We ran ωB97M-V/SMD//B3LYP-D4 with no outer waters on [Fe(NH3)3(OH)(H2O)2]²⁺ in aqueous solution (octahedral, sextet) and found that its lowest Wiberg bond order from Fe to ammonia is 0.23, its highest Wiberg bond order from Fe to ammonia is 0.28, its WBI(Fe–OH) is 0.65 and its Fe–OH₂ bond order (Wiberg) is 0.17. We ran ωB97M-V/SMD//B3LYP-D4 with no outer waters on the monocation [Fe(NH3)3(OH)(H2O)]⁺ in water solution (trigonal bipyramidal, quintet) and found that its lowest Wiberg bond order from Fe to ammonia is 0.18, its highest Wiberg bond order from Fe to ammonia is 0.21, its WBI(Fe–OH) is 0.38 and its Fe–OH₂ bond order (Wiberg) is 0.10.